Q: What does HISS give for V_O near the orthorhombic HfO<sub>2</sub>(100)/amorphous SiO<sub>2</sub> interface (layer: amorphous SiO<sub>2</sub>, distance from interface 2: 4.6 Å, bonded atoms: 2 Si) (remark: one site in one model; a metastable level in HSE06; the same calculation in HSE06 missed its lab check)?
A: The position of the +1/0 level above the valence-band top of orthorhombic HfO<sub>2</sub> is 1.43 eV.